DFT results

DFT-r2SCAN run on BN in F-43m, O_N-Mg_B associate, defect charge of 0 finished: B Bader charge (mean of 3 atoms, 2.0 Å from defect centre) = 2.23 e, N Bader charge (mean of 3 atoms, 2.3 Å from defect centre) = -2.23 e, N Bader charge (mean of 5 atoms, 2.6 Å from defect centre) = -2.19 e, N Bader charge (mean of 3 atoms, 3.1 Å from defect centre) = -2.20 e